Computed values

G0W0@r²SCAN (with r²SCAN's spin-orbit coupling added) gives BiTeI (bismuth telluroiodide) (P3m1, trigonal) a calculated G0W0+SOC direct band gap of 0.74 eV and a smallest vertical gap minus band gap by single-shot GW including spin-orbit effects of 0.02 eV.